BaSb2 [P21/m] was studied in HSE06+SOC, where its intrinsic carrier density at room temperature equals 1.2e+19 cm⁻³, its intrinsic carrier density at 600 K equals 3.8e+19 cm⁻³ and its intrinsic carrier density at 900 K equals 7.8e+19 cm⁻³.

Within r2SCAN+SOC, defect chalcopyrite CdIn2Te4 [I-4, no. 82] is found to have an intrinsic carrier density at 600 K of 2.8e+14 cm⁻³ and an intrinsic carrier density at 900 K of 2.7e+16 cm⁻³.

Within r2SCAN+SOC, FeSi-type OsSi [P213] (remark: The undoped crystal's own electrons and holes change the coefficient by 10 μV/K or more up to 10¹⁸ per cm³ at 300 K, up to 10²⁰ at 600 K and up to 10²⁰ at 900 K, and the second set's often at heavier doping and lower temperature too. Those values hang on the gap, and on giving electrons and holes the same relaxation time. HSE06 gives these bands a gap of 0.77 eV) is found to have an intrinsic carrier density at room temperature of 4.1e+17 cm⁻³, an intrinsic carrier density at 600 K of 2.3e+19 cm⁻³ and an intrinsic carrier density at 900 K of 1.1e+20 cm⁻³.

CsAgCl3 [I4/mmm] was studied in HSE06+SOC, where its intrinsic carrier density at room temperature equals 6e+20 cm⁻³, its intrinsic carrier density at 600 K equals 6.2e+20 cm⁻³ and its intrinsic carrier density at 900 K equals 6.6e+20 cm⁻³.

Within r2SCAN+SOC, CuLaP2Zn [P3m1, no. 156] (remark: The undoped crystal's own electrons and holes change the coefficient by 10 μV/K or more up to 10¹⁸ per cm³ at 300 K, up to 10¹⁹ at 600 K and up to 10²⁰ at 900 K, and the second set's often at heavier doping and lower temperature too. Those values, of which some even have their sign reversed, hang on the gap, and on giving electrons and holes the same relaxation time. r2SCAN usually makes a gap too narrow. HSE06 gives these bands a gap of 0.48 eV) is found to have an intrinsic carrier density at room temperature of 1.6e+17 cm⁻³, an intrinsic carrier density at 600 K of 5.5e+18 cm⁻³ and an intrinsic carrier density at 900 K of 2.5e+19 cm⁻³.

Within r2SCAN+SOC, Ga4Sb2SnTe [I-42m, no. 121] (remark: The undoped crystal's own electrons and holes change the coefficient by 10 μV/K or more up to 10¹⁸ per cm³ at 600 K and up to 10¹⁹ at 900 K, and the second set's often at heavier doping and lower temperature too. Those values, of which some even have their sign reversed, hang on the gap, and on giving electrons and holes the same relaxation time. r2SCAN usually makes a gap too narrow. HSE06 gives these bands a gap of 0.63 eV) is found to have an intrinsic carrier density at room temperature of 5.4e+15 cm⁻³, an intrinsic carrier density at 600 K of 3.4e+17 cm⁻³ and an intrinsic carrier density at 900 K of 2.7e+18 cm⁻³.

Within HSE06+SOC, CaGaGe [P63/mmc, no. 194] is found to have an intrinsic carrier density at room temperature of 7.8e+20 cm⁻³, an intrinsic carrier density at 600 K of 8.2e+20 cm⁻³ and an intrinsic carrier density at 900 K of 8.7e+20 cm⁻³.

Ba4N4V [P-1, no. 2] was studied in HSE06+SOC, where its intrinsic carrier density at room temperature equals 5e+16 cm⁻³, its intrinsic carrier density at 600 K equals 5.7e+18 cm⁻³ and its intrinsic carrier density at 900 K equals 3.7e+19 cm⁻³.